S-site O in free-standing GaS single layer
functional: DFT-HSE06
stable defect charge q (EF = midgap): 0.00 e
unique stable charge state: 0.00 e

the aqueous cleavage of the Si-Si bond of Si(SiH3)F2-SiH3 (a cluster model of silicon) by HF, 1 further explicit water, etchant at 1 mol/L, direct path with no adduct
functional: r2SCAN-D4/SMD//B3LYP-D4
remark: this method missed its lab check
Gibbs free energy of association of the separated reactants into the reactant complex at 25 °C: 19.8 kJ mol⁻¹
transition-state free energy relative to infinitely separated reactants at 25 °C (Si–F bond forms as Si–Si bond breaks, with 2 H transfers): 106.3 kJ mol⁻¹
Gibbs free energy of the product complex relative to the separated reactants at 25 °C: -97.5 kJ mol⁻¹

N2 surface species on a NbSi2(10-12) slab with silicon termination
functional: optB88-vdW//rev-vdW-DF2
remark: the same calculation in rev-vdW-DF2 missed its lab check on binding energies
ΔG_ads (harmonic approximation, 200 °C, 10 Pa): 0.66 eV
ΔG_ads (harmonic approximation, 300 °C, 10 Pa): 0.88 eV
ΔG_ads (harmonic approximation, 400 °C, 10 Pa): 1.10 eV

single titanium adatom at a close-packed step of Mo(110)
functional: transition-state theory on PBEsol with r2SCAN+rVV10's prefactor
remark: the same calculation in r2SCAN+rVV10 missed its lab check on barriers; the prefactor is assumed, and may be tenfold off
kex,down per path (T = 25 °C): 0.25 s⁻¹
kex,down per path (T = 100 °C): 110 s⁻¹
kex,down per path (T = 250 °C): 110000 s⁻¹
kex,down per path (T = 400 °C): 4.9e+06 s⁻¹

isolated Na atom on a suspended pristine 1H-MoTe2 monolayer, adsorption site, 63-atom periodic sheet
functional: HSE06+rVV10 on r2SCAN+rVV10 geometries
remark: the spin state depends on the k-mesh
absolute HOMO level on the vacuum scale, atom side: -3.58 eV
LUMO energy relative to the vacuum level on the atom's side: -3.09 eV

gas-phase reaction AlEt3(NCMe) → AlEt3 + MeCN, NCMe: acetonitrile
functional: a collision-limit estimate on PBE0-D3(BJ)
remark: not checked against measurements
log10 k∞ (s⁻¹), upper bound, 200 °C: 9.1
log10 k∞ (s⁻¹), upper bound, 300 °C: 10.6
log10 k∞ (s⁻¹), upper bound, 400 °C: 11.6

SiF adlayer on the Si-terminated WSi2(112) surface (tetragonal phase), 1.24 nm² surface supercell
functional: r2SCAN+rVV10//rev-vdW-DF2
remark: not checked against measurements
adsorbate formation energy, averaged over all adsorbates at 0.8/nm², with respect to HF(g), SiH4(g) and H2(g): -1.35 eV
adsorbate formation energy, averaged over all adsorbates at 9.6/nm², with respect to HF(g), SiH4(g) and H2(g): -1.43 eV
adsorbate formation energy, averaged over all adsorbates at 10.5/nm², with respect to HF(g), SiH4(g) and H2(g): -1.33 eV

a-SiO2 with an OH site density of 4.1 sites/nm², reaction O-H* + Mo(PhEt)2 → O-Mo(PhEt)(PhEt·H)* (Mo(PhEt)2 = bis(ethylbenzene)molybdenum) at a full inhibitor layer of trimethoxy(propyl)silane (bound by Si(nPr)(OMe)3 + H* → SiC5H13O2* + CH4O; 2.8 per nm²), less one molecule per cell,, lateral cell area 1.45 nm², under 10 Pa of gas
functional: transition-state theory on r2SCAN+rVV10
remark: not checked against measurements; a spectator ligand has slipped on or left its metal; an unconfirmed saddle; one patch of a glass that a learned potential made; the slab has a lower form; with estimated vibrations
lg(k_rev/s⁻¹), T = 250 °C: 9.0

WOClF3···SiH2ClF product complex formed by gas-phase ligand exchange between WOF4 and SiH2Cl2, spin singlet
functional: ωB97X-D3(BJ)
distance between the Si and F atoms that become bonded in the reaction: 1.64 Å
Mayer bond order of the new Si–F bond made by the reaction: 0.91

RuAl [Pm-3m], migration of the B interstitial
functional: PBEsol on rescaled r2SCAN geometries
remark: not checked against measurements
3D migration energy barrier Em without zero-point correction: 1.38 eV
activation energy for three-dimensional migration including r2SCAN zero-point energy: 1.33 eV

amorphous mixed oxide of indium, gallium and zinc in the atomic proportions 5:1:3, O atom (bonded to 1 Ga and 2 Zn; 2.44 Å from the defect) at interstitial H (charge -1; as H on metal; nearest metals Zn at 1.7 Å, Zn at 1.8 Å, Zn at 1.9 Å, In at 3.3 Å and In at 3.3 Å)
functional: DFT-r2SCAN
remark: not checked against measurements; a learned potential made the glass; usually not the lowest form at this charge; without the cell's charged background, about 0.2 eV higher per unit of positive charge; with the core hole its sign may differ
O 1s binding energy shift without final-state effects, relative to the O average in the defect-free film: -0.62 eV
O 1s binding energy shift without final-state effects, relative to the same atom in the absence of the defect: -0.61 eV

GaAs, Mn substitutional on Ga, lowest-energy configuration for each charge state
functional: DFT-HSE06
(-1/0) thermodynamic transition level above the valence band edge: 0.07 eV
pressure derivative of the (0/-1) level position above the valence-band maximum: 4 meV/GPa
pressure derivative of the (0/-1) level depth below the conduction-band minimum: 113 meV/GPa
experimental value: GaAs (zincblende, F-43m): defect level above the valence band = 112.4 meV (for Mn, acceptor, substitutional on Ga site, neutral acceptor hole binding energy, infrared spectroscopy)